Calculated properties

zinc-blende SiGe (space group F-43m), +3.6% biaxial strain in the (111) plane / DFT (r2SCAN) / energy difference ΔE with respect to the unstrained lattice: 32.58 meV/atom / mean in-plane stress (negative in compression): 6.455 GPa
tetragonal CsAcF4 (cesium actinium fluoride) (space group P4/mmm, #123), uniaxial [001] strain of +3%, laterally clamped / PBEsol+SOC / energy difference ΔE with respect to the unstrained lattice: 4.288 meV/atom / uniaxial normal stress (compression negative): 2.168 GPa
tetragonal YAu2Si2 (yttrium gold silicide) (space group I4/mmm, #139), under +6.75% shear between [110] and [001] / PET-MAD-S 1.6 (machine-learned potential) / energy difference ΔE with respect to the unstrained lattice: 10.04 meV/atom / shear stress: 2.700 GPa
monoclinic Sn2PtS4Se2 (space group C2/m, #12), biaxially strained by -0.5% in the (100) plane / rev-vdW-DF2 / energy difference ΔE with respect to the unstrained lattice: 0.248 meV/atom / mean in-plane stress (negative in compression): -0.345 GPa
8H-ZnS (space group P6_3mc, #186), under biaxial strain of -3.6% in the (10-10) plane, other dimensions fixed / Stillinger-Weber (force field) / energy difference ΔE with respect to the unstrained lattice: 43.10 meV/atom / mean in-plane stress (negative in compression): -12.63 GPa
rhombohedral MgTe (magnesium telluride) (space group R3m, #160), biaxially strained by +1% in the (0001) plane / DFT (PBEsol) / energy difference ΔE with respect to the unstrained lattice: 1.222 meV/atom / mean in-plane stress (negative in compression): 0.584 GPa
cubic Zr-Mo-Au compound Zr2MoAu (space group Fm-3m, #225), biaxially strained by +1% in the (001) plane / EAM (force field) / energy difference ΔE with respect to the unstrained lattice: 0.239 meV/atom / mean in-plane stress (negative in compression): 0.224 GPa
trigonal InGaAlN3 (indium gallium aluminum nitride) (space group P3m1, #156), biaxially strained by -2% in the (11-20) plane / PET-OMat-S (machine-learned potential) / energy difference ΔE with respect to the unstrained lattice: 11.07 meV/atom / mean in-plane stress (negative in compression): -6.990 GPa
hexagonal Zn4InGaO7 (zinc indium gallium oxide) (space group P6_3/mmc, #194), biaxially strained by -2.4% in the (0001) plane / DFT (r2SCAN) / energy difference ΔE with respect to the unstrained lattice: 12.63 meV/atom / mean in-plane stress (negative in compression): -7.433 GPa
tetragonal ordered ZnSe0.25S0.5Te0.25 (space group I-4, #82), biaxially strained by -2% in the (100) plane / DFT (r2SCAN) / energy difference ΔE with respect to the unstrained lattice: 4.930 meV/atom / mean in-plane stress (negative in compression): -1.804 GPa
Ca3Sn2PbTe6 (space group C2/m), +1% biaxial strain in the (001) plane / PET-OMAD-S (machine-learned potential) / energy difference ΔE with respect to the unstrained lattice: 1.598 meV/atom / mean in-plane stress (negative in compression): 0.797 GPa
hexagonal NiO2 (nickel oxide) (space group P6_3mc, #186), biaxially strained by +1.5% in the (0001) plane / r2SCAN+D3(BJ) / energy difference ΔE with respect to the unstrained lattice: 6.125 meV/atom / mean in-plane stress (negative in compression): 6.615 GPa
ZnAl2SeTe3 (space group P1), -0.75% uniaxial strain along [001] / r2SCAN+SOC / energy difference ΔE with respect to the unstrained lattice: 0.303 meV/atom / uniaxial normal stress (compression negative): -0.441 GPa
Ca2InSbO6 (space group C2/m), +0.8% biaxial strain in the (100) plane / DFT (PBEsol) / energy difference ΔE with respect to the unstrained lattice: 1.453 meV/atom / mean in-plane stress (negative in compression): 2.282 GPa
SrPdAuSi2 (space group I-4m2), -2.4% uniaxial strain along [110] / MACE-MPA-0 (machine-learned potential) / energy difference ΔE with respect to the unstrained lattice: 2.532 meV/atom / uniaxial normal stress (compression negative): -1.776 GPa
PdF4 (space group Fdd2), +2.4% biaxial strain in the (001) plane, other dimensions held / r2SCAN+D3(BJ)-ATM / energy difference ΔE with respect to the unstrained lattice: 6.031 meV/atom / mean in-plane stress (negative in compression): 3.098 GPa